First-principles data

ωB97M-V/SMD//B3LYP-D4 gives the fourth intermediate in the aqueous cleavage of the Si-O bond of Si(OSiH3)F2-OSiH3 (a cluster model of SiO2) by F⁻ (6 further explicit waters, etchant at 1 mol/L, associative path; at this point: adduct) a Si-O Wiberg bond order (bond to the leaving group) of 0.38, an intrinsic atomic orbital charge on the central Si of 1.92 e and an intrinsic atomic orbital charge on the leaving O of -0.84 e.